Simulation summary

| crystal | space group | case | method | remark | result |
|---|---|---|---|---|---|
| layered hexagonal (held flat) Al0.67Sc0.33N with Y on 8.33% of the cation sites | - | clamped to the wurtzite phase's (0001) plane at 0% biaxial strain, one quasi-random Al28Sc16Y4N48 cell | DFT (LDA) | not checked against measurements | a lattice parameter 3.310 Å; unit-cell parameter c 4.485 Å |
| the reaction W(CH3)Cl4* + H* → WCl4* + CH4* on W(110) | - | - | optB88-vdW//rev-vdW-DF2 | the same calculation in rev-vdW-DF2 missed its lab check; the path may rise further; only an estimate, as no saddle converged | activation energy relative to the separately adsorbed reactants 1.38 eV |
| Al-Re compound Al6Re | Cmcm | vacancy on the Al sublattice, Wyckoff site with multiplicity 8 and point symmetry m.. | DFT-r2SCAN | - | relaxation volume V_rel calculated with a supercell of 112 lattice sites -3.5 Å³ |
| amorphous phase of In-Ga-Zn-O with 4:2:3 cation stoichiometry | - | O atom (bonded to 4 In; 3.93 Å from the defect) at interstitial H (charge -1; as H on metal; nearest metals Zn at 1.7 Å, Zn at 1.8 Å, In at 2.4 Å, In at 3.2 Å and Ga at 3.2 Å) | DFT-r2SCAN | not checked against measurements; a learned potential made the glass; usually not the lowest form at this charge; includes a lasting rearrangement of the glass; without the cell's charged background, about 0.2 eV higher per unit of positive charge; with the core hole its sign may differ | initial-state chemical shift of the O 1s binding energy from its mean in the defect-free film -0.12 eV; ΔE_B(O 1s, initial state) with respect to the same site in the defect-free cell -0.37 eV |
| zircon-type HfSiO4 | - | Mo substituting for Hf | DFT-r2SCAN | the spin is unsure | μ_Mo in the PAW sphere at defect charge state q = 0 1.74 μ_B; μ_Mo in the PAW sphere at defect charge state q = -1 2.59 μ_B; μ_Mo in the PAW sphere at defect charge state q = -4 1.72 μ_B |
| clean Mo(110) surface | - | surface Mo atom (bonded to H and 10 Mo, and to C of the adsorbate; level with the adsorbate-free surface's top heavy atom; one of 4 alike) beside intact adsorbed HfCp2Me2, at a coverage of 0.89/nm² | RPBE ΔSCF on r2SCAN+rVV10 geometries | its lab check passed, but had no case like this; partly dissociated, with a bond stretched by over 18%; at best metastable, as a reacted form is lower | Mo 3d5/2 binding energy (referenced to the Fermi level, calibrated to one measured line) 227.73 eV; Mo 3d5/2 core-level shift with respect to the substrate line -0.17 eV |
| one Nb atom on free-standing graphene with a trivacancy | - | - | HSE06+rVV10 on r2SCAN+rVV10 geometries | not checked against measurements; leaving the opening costs more | permeation barrier across the sheet, referenced to the landing site 0.00 eV |
| gaseous SiCl3(dmp) | - | name: trichloro(3-dimethylaminopropyl)silane | ωB97M-V without VV10//ωB97X-D3(BJ) | - | μ_tot 3.55 D |